First-principles data

Crystal & Space group & Theory & Remark & Result \\
\hline
CuW₂Ti & P4mm & EAM (force field) & doubtful: it relaxed to a cell whose proportions differ from the given one's by over 8%; without LO-TO splitting & highest optical phonon frequency at Γ 258 cm⁻¹ \\
AuNaCl₄ & C2/c & SCAN+rVV10 & - & calculated minimum direct energy gap 2.031 eV \\